amorphous Al2O3 surface with an OH density of 7.2 nm⁻², reaction C8H11O3Si* + H* → C8H12O3Si at a full inhibitor layer of trimethoxy(phenyl)silane (bound by SiPh(OMe)3 + H* → SiC8H11O2* + CH4O; 1.8 per nm²), supercell area of 1.11 nm²; r2SCAN+rVV10 (remark: one patch of a glass that a learned potential made; the slab has a lower form); H–O separation at the saddle point for the bond that forms 1.10 Å; dTS(O–H) of the bond cleaved in the reaction 1.36 Å; dTS(O–Al) of the bond cleaved in the reaction 2.03 Å; lower bound for the imaginary normal-mode frequency of the first-order saddle point 228 cm^-1; zero-point vibrational energy correction to the reaction barrier -0.09 eV
wurtzite CoO(0001) with 5.7 bridging OH per nm² (a model of cobalt's native oxide), reaction C6H11O* + H* → C6H12O at a full inhibitor layer of 3-hexyne (bound by hexyne + H* → C6H11*; 2.8 per nm²), 1.40 nm² cell; r2SCAN+rVV10 (remark: the saddle may be that of another motion); H–O separation at the saddle point for the bond that forms 0.97 Å; dTS(O–H) of the bond cleaved in the reaction 2.78 Å; dTS(C–Co) of the bond cleaved in the reaction 2.51 Å; dTS(O–Co) of the bond cleaved in the reaction 2.26 Å; lower bound for the imaginary normal-mode frequency of the first-order saddle point 321 cm^-1; zero-point vibrational energy correction to the reaction barrier -0.03 eV